Simulation summary

At the DFT (r2SCAN) level, orthorhombic Fe₂CdAg₂Se₅ (Cmc2₁) shows a volume of 25.0 Å³/atom.
At the r2SCAN+rVV10 level, tetragonal rhenium nitride tetrachloride (ReNCl₄) (I4) shows a volume of 22.5 Å³/atom.